DFT results

| Formula | System | Method | Remark | Relative change in interlayer spacing from the bulk value for cation layers 1 and 2 (layer 1 at the positive face of the polarisation) [%] | Relative change in interlayer spacing from the bulk value for cation layers 2 and 3 (layer 1 at the positive face of the polarisation) [%] | Relative change in interlayer spacing from the bulk value for cation layers 3 and 4 (layer 1 at the positive face of the polarisation) [%] |
|---|---|---|---|---|---|---|
| unsupported (101) thin film of polar orthorhombic HfO2 (space group Pmn21) with a thickness of 4 metal-atom layers | indexed on a 3.4 × 5.1 × 3.8 Å cell, bare, faces named by its polarization as cut | r²SCAN+rVV10 | this method missed its lab check; the film left that phase as it relaxed, and what it became depends on the search | 4.6 | 4.7 | 4.6 |